Calculated properties

Task: estimate the r²SCAN+rVV10 result for In4Te3Se (Pmn21).
Answer: layer ionisation energy 5.05 eV, layer electron affinity 3.91 eV, layer thickness between outermost nuclei 6.74 Å, layer spacing in the crystal 9.76 Å and shortest contact between layers 3.58 Å

Task: estimate the HSE06 result for diffusion of interstitial nickel in tetragonal tin dioxide (P4₂/mnm) (rutile, +2 charge state, unpaired electrons: 2) (remark: By the program's test, r2SCAN's top is a crossing of two electronic states, and not a smooth saddle).
Answer: migration barrier (along [0 0 1]) 0.80 eV

Task: estimate the r²SCAN with HSE06 band edges result for the O_{P} defect in monoclinic RhSbP (P2₁/c).
Answer: unpaired electrons (charge +1) 0.00, unpaired electrons (charge 0) 1 and unpaired electrons (charge -1) 0.00

Q: What does HSE06 give for the (Hᵢ–S_{P}) defect complex in zinc blende gallium phosphide?
A: The binding energy (positive if they attract) (Fermi level at the valence band's top) is -0.46 eV, the binding energy (positive if they attract) (Fermi level at mid-gap) is 0.54 eV, the binding energy (positive if they attract) (Fermi level at the conduction band's bottom) is 0.88 eV and the binding energy (positive if they attract) (between neutral defects) is 2.16 eV.